First-principles data

Calculations on zb-AlN:In with In on 8.33% of cation sites (stress-free, one quasi-random Al44In4N48 cell) with r²SCAN+rVV10 yield an effective coordination number of aluminum of 4.0, a d_mean(Al), bond length of 1.895 Å, an effective coordination number of indium of 4.0, a d_mean(In), bond length of 2.109 Å, an effective coordination number of nitrogen of 3.9 and a d_mean(N), bond length of 1.904 Å.

Calculations on Ca-Ge co-doped wurtzite AlN with 8.33% Ca and 8.33% Ge on the cation sites (stress-free, one quasi-random Al40Ca4Ge4N48 cell) with r²SCAN+rVV10 yield an effective coordination number of aluminum of 3.9, a d_mean(Al), bond length of 1.894 Å, an effective coordination number of calcium of 4.0, a d_mean(Ca), bond length of 2.226 Å, an effective coordination number of germanium of 3.9 and a d_mean(Ge), bond length of 1.886 Å.

With r²SCAN+rVV10, we obtain for wurtzite Al0.67Sc0.33N with Ga on 33.3% of the cation sites (stress-free, one quasi-random Sc16Al16Ga16N48 cell) an effective coordination number of aluminum of 4.0, a d_mean(Al), bond length of 1.905 Å, an effective coordination number of gallium of 4.0, a d_mean(Ga), bond length of 1.961 Å, an effective coordination number of scandium of 4.0 and a d_mean(Sc), bond length of 2.075 Å.

Calculations on Al-doped tetragonal (P42/nmc) ZrO2 with Al on 6.25% of cation sites and compensating vacancies on 1.56% of O sites (clamped to the polar phase's (001) plane at -1% biaxial strain, in its own lowest orientation, one quasi-random Zr30Al2O63 cell) with r²SCAN+rVV10 yield an effective coordination number of aluminum of 4.0, a d_mean(Al), bond length of 1.816 Å, an effective coordination number of zirconium of 6.5, a d_mean(Zr), bond length of 2.139 Å, an effective coordination number of oxygen of 3.1 and a d_mean(O), bond length of 2.111 Å.

With r²SCAN+rVV10, we obtain for ZB AlN containing 4.17% calcium and 4.17% zirconium (cation basis) (stress-free, one quasi-random Al44Ca2Zr2N48 cell) an effective coordination number of aluminum of 4.0, a d_mean(Al), bond length of 1.898 Å, an effective coordination number of zirconium of 4.0, a d_mean(Zr), bond length of 2.052 Å, an effective coordination number of calcium of 4.0 and a d_mean(Ca), bond length of 2.216 Å.

Calculations on layered hexagonal Al0.67Sc0.33N (layers constrained to be planar) doped with 18.8% Mg on the cation sublattice and charge-compensated by 6.25% vacancies on the N sublattice (stress-free, one quasi-random Al23Sc16Mg9N45 cell) with r²SCAN+rVV10 yield an effective coordination number of aluminum of 4.3, a d_mean(Al), bond length of 1.963 Å, an effective coordination number of scandium of 4.8, a d_mean(Sc), bond length of 2.120 Å, an effective coordination number of magnesium of 4.0 and a d_mean(Mg), bond length of 2.092 Å.

With r²SCAN+rVV10, we obtain for the zinc-blende phase of Al0.75Sc0.25N in which magnesium substitutes for 2.08% of the cations and oxygen for 2.08% of the anions (stress-free, one quasi-random Al35Sc12MgN47O cell) an effective coordination number of aluminum of 4.0, a d_mean(Al), bond length of 1.906 Å, an effective coordination number of scandium of 4.0, a d_mean(Sc), bond length of 2.062 Å, an effective coordination number of magnesium of 4.0 and a d_mean(Mg), bond length of 2.027 Å.

With r²SCAN+rVV10, we obtain for zb-Al0.83Sc0.17N:In with In on 4.17% of cation sites (stress-free, one quasi-random Al38Sc8In2N48 cell) an effective coordination number of aluminum of 4.0, a d_mean(Al), bond length of 1.903 Å, an effective coordination number of scandium of 4.0, a d_mean(Sc), bond length of 2.063 Å, an effective coordination number of indium of 4.0 and a d_mean(In), bond length of 2.120 Å.

With r²SCAN+rVV10, we obtain for zb-AlN:Lu with Lu on 50% of cation sites (stress-free, one quasi-random Al24Lu24N48 cell) an effective coordination number of aluminum of 4.0, a d_mean(Al), bond length of 1.932 Å, an effective coordination number of lutetium of 4.0, a d_mean(Lu), bond length of 2.172 Å, an effective coordination number of nitrogen of 3.6 and a d_mean(N), bond length of 2.013 Å.

With r²SCAN+rVV10, we obtain for Al-doped anatase TiO2 with 1 Al on the Ti sublattice and 1 Li at interstitial sites per 8 f.u. (lowest arrangement found, stress-free, space group P222) (remark: not checked against measurements) an Al effective coordination number of 6, a Δr_max(Al) from the ideal site of 0.00 Å, a Δr_max(O) from the ideal site of 0.07 Å, an average bond length at the Li sites of 1.880 Å, a minimum bond length around Li of 1.880 Å and a Li effective coordination number of 4.

Calculations on layered hexagonal AlN co-doped with 25 cat% Ca and 12.5 cat% Ta, held flat (stress-free, one quasi-random Al30Ca12Ta6N48 cell) with r²SCAN+rVV10 yield an effective coordination number of aluminum of 4.3, a d_mean(Al), bond length of 1.977 Å, an effective coordination number of tantalum of 4.5, a d_mean(Ta), bond length of 2.015 Å, an effective coordination number of calcium of 4.8 and a d_mean(Ca), bond length of 2.265 Å.

With r²SCAN+rVV10, we obtain for zinc blende Al0.67Sc0.33N with Ga on 8.33% of the cation sites (stress-free, one quasi-random Al28Sc16Ga4N48 cell) an effective coordination number of aluminum of 4.0, a d_mean(Al), bond length of 1.910 Å, an effective coordination number of scandium of 4.0, a d_mean(Sc), bond length of 2.073 Å, an effective coordination number of gallium of 4.0 and a d_mean(Ga), bond length of 1.963 Å.

With r²SCAN+rVV10, we obtain for B-Gd co-doped wurtzite AlN with 12.5% B and 12.5% Gd on the cation sites (stress-free, one quasi-random Al36B6Gd6N48 cell) an effective coordination number of aluminum of 3.9, a d_mean(Al), bond length of 1.898 Å, an effective coordination number of gadolinium of 4.0, a d_mean(Gd), bond length of 2.228 Å, an effective coordination number of boron of 3.1 and a d_mean(B), bond length of 1.529 Å.

Calculations on wurtzite-type AlN with dysprosium substituted on 8.33% of the cation sites (stress-free, one quasi-random Al44Dy4N48 cell) with r²SCAN+rVV10 yield an effective coordination number of aluminum of 4.0, a d_mean(Al), bond length of 1.899 Å, an effective coordination number of dysprosium of 4.1, a d_mean(Dy), bond length of 2.195 Å, an effective coordination number of nitrogen of 3.8 and a d_mean(N), bond length of 1.906 Å.

With r²SCAN+rVV10, we obtain for O-doped wurtzite AlN with O on 6.25% of anion sites and charge-compensating vacancies on 2.08% of cation sites ((0001) film at -2% biaxial strain, Al47N45O3 cell) an effective coordination number of aluminum of 4.0, a d_mean(Al), bond length of 1.864 Å, an effective coordination number of nitrogen of 4.0, a d_mean(N), bond length of 1.867 Å, an effective coordination number of oxygen of 3.0 and a d_mean(O), bond length of 1.807 Å.

With r²SCAN+rVV10, we obtain for tetragonal (P42/nmc) ZrO2 with Al on 6.25% of the cation sites and compensating vacancies on 1.56% of the O sites (stress-free, one quasi-random Zr30Al2O63 cell) an effective coordination number of aluminum of 4.0, a d_mean(Al), bond length of 1.825 Å, an effective coordination number of zirconium of 6.5, a d_mean(Zr), bond length of 2.144 Å, an effective coordination number of oxygen of 3.1 and a d_mean(O), bond length of 2.115 Å.

Calculations on Al0.67Sc0.33N in the sodium chloride structure with Zn occupying 18.8% of the cation positions and 6.25% of the N positions left vacant to balance the charge (stress-free, one quasi-random Al23Sc16Zn9N45 cell) with r²SCAN+rVV10 yield an effective coordination number of aluminum of 5.3, a d_mean(Al), bond length of 2.041 Å, an effective coordination number of scandium of 5.5, a d_mean(Sc), bond length of 2.170 Å, an effective coordination number of zinc of 4.8 and a d_mean(Zn), bond length of 2.135 Å.

With r²SCAN+rVV10, we obtain for zinc blende Al0.75Sc0.25N with Gd on 12.5% of the cation sites (stress-free, one quasi-random Al30Sc12Gd6N48 cell) an effective coordination number of aluminum of 4.0, a d_mean(Al), bond length of 1.919 Å, an effective coordination number of scandium of 4.0, a d_mean(Sc), bond length of 2.080 Å, an effective coordination number of gadolinium of 4.0 and a d_mean(Gd), bond length of 2.244 Å.

Calculations on wurtzite-type AlN with indium substituted on 33.3% of the cation sites ((0001) film at -1% biaxial strain, one quasi-random Al32In16N48 cell) with r²SCAN+rVV10 yield an effective coordination number of aluminum of 4.0, a d_mean(Al), bond length of 1.899 Å, an effective coordination number of indium of 4.0, a d_mean(In), bond length of 2.119 Å, an effective coordination number of nitrogen of 3.7 and a d_mean(N), bond length of 1.942 Å.

Calculations on Al/Ta co-doped tetragonal HfO2 (P42/nmc) with 6.25% Al and 6.25% Ta on the cation sites (stress-free, one quasi-random Hf28Al2Ta2O64 cell) with r²SCAN+rVV10 (remark: the tetragonal cell is distorted, and is tetragonal only on average) yield an effective coordination number of aluminum of 4.0, a d_mean(Al), bond length of 1.799 Å, an effective coordination number of hafnium of 6.3, a d_mean(Hf), bond length of 2.114 Å, an effective coordination number of tantalum of 6.3 and a d_mean(Ta), bond length of 2.029 Å.

Calculations on zinc blende AlN with Ca on 4.17% of the cation sites and Si on 4.17% of the cation sites (stress-free, one quasi-random Al44Ca2Si2N48 cell) with r²SCAN+rVV10 yield an effective coordination number of aluminum of 4.0, a d_mean(Al), bond length of 1.893 Å, an effective coordination number of silicon of 4.0, a d_mean(Si), bond length of 1.777 Å, an effective coordination number of calcium of 4.0 and a d_mean(Ca), bond length of 2.199 Å.

Calculations on cation-deficient wurtzite AlN with 2.08% of cation sites vacant to compensate Zr on 6.25% of cation sites ((0001) film at -3% biaxial strain, one quasi-random Al44Zr3N48 cell) with r²SCAN+rVV10 yield an effective coordination number of aluminum of 4.0, a d_mean(Al), bond length of 1.866 Å, an effective coordination number of zirconium of 3.9, a d_mean(Zr), bond length of 2.024 Å, an effective coordination number of nitrogen of 3.9 and a d_mean(N), bond length of 1.872 Å.

With r²SCAN+rVV10, we obtain for wurtzite-type AlN with lanthanum substituted on 16.7% of the cation sites ((0001) film at +1% biaxial strain, one quasi-random Al40La8N48 cell) an effective coordination number of aluminum of 3.9, a d_mean(Al), bond length of 1.923 Å, an effective coordination number of lanthanum of 4.1, a d_mean(La), bond length of 2.350 Å, an effective coordination number of nitrogen of 3.5 and a d_mean(N), bond length of 1.933 Å.

With r²SCAN+rVV10, we obtain for charge-compensated Al/Ge co-doped polar orthorhombic Hf0.5Zr0.5O2 (Pca2_1) with Al on 6.25% and Ge on 3.12% of cation sites and vacancies on 1.56% of O sites (stress-free, one quasi-random Zr15Hf14Al2GeO63 cell) an effective coordination number of aluminum of 5.0, a d_mean(Al), bond length of 1.897 Å, an effective coordination number of hafnium of 6.5, a d_mean(Hf), bond length of 2.121 Å, an effective coordination number of zirconium of 6.4 and a d_mean(Zr), bond length of 2.133 Å.

Calculations on zinc blende Al0.67Sc0.33N with La on 2.08% of the cation sites (stress-free, one quasi-random Al31Sc16LaN48 cell) with r²SCAN+rVV10 yield an effective coordination number of aluminum of 4.0, a d_mean(Al), bond length of 1.914 Å, an effective coordination number of scandium of 4.0, a d_mean(Sc), bond length of 2.075 Å, an effective coordination number of lanthanum of 4.0 and a d_mean(La), bond length of 2.305 Å.

With r²SCAN+rVV10, we obtain for Al/Ta co-doped tetragonal Hf0.5Zr0.5O2 (P42/nmc) with 6.25% Al and 6.25% Ta on the cation sites (clamped to the polar phase's (001) plane at +2% biaxial strain, in its own lowest orientation, one quasi-random Hf14Zr14Al2Ta2O64 cell) (remark: the tetragonal cell is distorted, and is tetragonal only on average) an effective coordination number of aluminum of 4.0, a d_mean(Al), bond length of 1.807 Å, an effective coordination number of hafnium of 6.2, a d_mean(Hf), bond length of 2.122 Å, an effective coordination number of zirconium of 5.9 and a d_mean(Zr), bond length of 2.120 Å.

With r²SCAN+rVV10, we obtain for Ca-Hf co-doped wurtzite AlN with 16.7% Ca and 16.7% Hf on the cation sites ((0001) film at +3% biaxial strain, one quasi-random Al32Ca8Hf8N48 cell) an effective coordination number of aluminum of 3.8, a d_mean(Al), bond length of 1.931 Å, an effective coordination number of calcium of 4.3, a d_mean(Ca), bond length of 2.316 Å, an effective coordination number of hafnium of 4.0 and a d_mean(Hf), bond length of 2.069 Å.

With r²SCAN+rVV10, we obtain for Sr-Zr co-doped wurtzite AlN with 25% Sr and 25% Zr on the cation sites (stress-free, one quasi-random Al24Sr12Zr12N48 cell) an effective coordination number of aluminum of 3.8, a d_mean(Al), bond length of 1.915 Å, an effective coordination number of strontium of 4.3, a d_mean(Sr), bond length of 2.504 Å, an effective coordination number of zirconium of 3.8 and a d_mean(Zr), bond length of 2.079 Å.

Calculations on rock-salt AlN doped with 50 at.% Ga (cation basis) (stress-free, one quasi-random Al24Ga24N48 cell) with r²SCAN+rVV10 yield an effective coordination number of aluminum of 6.0, a d_mean(Al), bond length of 2.044 Å, an effective coordination number of gallium of 6.0, a d_mean(Ga), bond length of 2.081 Å, an effective coordination number of nitrogen of 6.0 and a d_mean(N), bond length of 2.062 Å.

With r²SCAN+rVV10, we obtain for Zn-Hf co-doped wurtzite Al0.67Sc0.33N with 2.08% Zn and 2.08% Hf on the cation sites (stress-free, one quasi-random Al30Sc16HfZnN48 cell) an effective coordination number of aluminum of 4.0, a d_mean(Al), bond length of 1.906 Å, an effective coordination number of scandium of 4.0, a d_mean(Sc), bond length of 2.076 Å, an effective coordination number of zinc of 4.0 and a d_mean(Zn), bond length of 2.039 Å.

Calculations on ZB AlN containing 25% calcium and 25% zirconium (cation basis) (stress-free, one quasi-random Al24Ca12Zr12N48 cell) with r²SCAN+rVV10 yield an effective coordination number of aluminum of 3.9, a d_mean(Al), bond length of 1.922 Å, an effective coordination number of zirconium of 3.9, a d_mean(Zr), bond length of 2.072 Å, an effective coordination number of calcium of 3.9 and a d_mean(Ca), bond length of 2.300 Å.

Calculations on layered hexagonal (held flat) Al0.67Sc0.33N with Ga on 8.33% of the cation sites (clamped to the wurtzite phase's (0001) plane at +2% biaxial strain, one quasi-random Al28Sc16Ga4N48 cell) with r²SCAN+rVV10 yield an effective coordination number of aluminum of 4.0, a d_mean(Al), bond length of 1.912 Å, an effective coordination number of scandium of 4.6, a d_mean(Sc), bond length of 2.076 Å, an effective coordination number of gallium of 3.7 and a d_mean(Ga), bond length of 1.935 Å.